LAK on r2SCAN geometries run on amorphous InGaZnO4 (cooled at 270 K/ps), O atom (bonded to 1 In and 2 Ga; 2.20 Å from the defect) at an O vacancy (charge 0; the missing O was bonded to 2 In and 1 Ga; nearest metals In at 1.7 Å, In at 1.8 Å, Ga at 2.4 Å, Ga at 3.5 Å and In at 3.7 Å) (remark: such values missed their lab check; a learned potential made the glass; includes a lasting rearrangement of the glass) finished: quadrupole coupling C_Q of ¹⁷O = 5.15 MHz